Computed values

Compound	Symmetry	System	Theory	Remark	Result
Li3AlAs2Mo2O14	P-1	-	DFT (PBE)	doubtful	harmonic mean of the directional hole effective masses 2.793 m₀
copper lead oxide Cu<sub>2</sub>PbO<sub>2</sub>	C2/c	-1.5% biaxial strain in the (010) plane	SCAN	doubtful	harmonic mean of the directional hole effective masses 1.315 m₀
fluorite calcium fluoride	-	-1% biaxial strain in the (111) plane	DFT-LDA	-	harmonic mean of the directional hole effective masses 1.779 m₀; energy difference ΔE with respect to the unstrained lattice 1.231 meV per atom; avg. in-plane stress (+ = tension) -1.588 GPa
BST50 (BaSrTi<sub>2</sub>O<sub>6</sub>)	P4mm	+1.6% uniaxial strain along [110], other dimensions held	DFT (PBEsol)	doubtful	harmonic mean of the directional hole effective masses 1.173 m₀
Ga<sub>4</sub>Al<sub>4</sub>P<sub>7</sub>As	P3m1	-0.5% uniaxial strain along [0001]	DFT (PBEsol)	-	harmonic mean of the directional hole effective masses 0.278 m₀; energy difference ΔE with respect to the unstrained lattice 0.278 meV per atom; uniaxial stress (+ tensile, − compressive) -0.811 GPa
KCuH<sub>2</sub>O<sub>2</sub>	C2	at 2.5 GPa	PBE+D3(BJ)	doubtful	harmonic mean of the directional hole effective masses 4.851 m₀
cubic potassium hexabromostannate	-	-1.6% biaxial strain in the (001) plane	DFT (PBEsol)	doubtful	harmonic mean of the directional hole effective masses 0.956 m₀
hafnium titanium oxide HfTi<sub>3</sub>O<sub>8</sub>	Immm	+0.75% biaxial strain in the (001) plane	GFN1-xTB (tight binding)	-	harmonic mean of the directional hole effective masses 0.815 m₀; energy difference ΔE with respect to the unstrained lattice 1.239 meV per atom; avg. in-plane stress (+ = tension) 2.694 GPa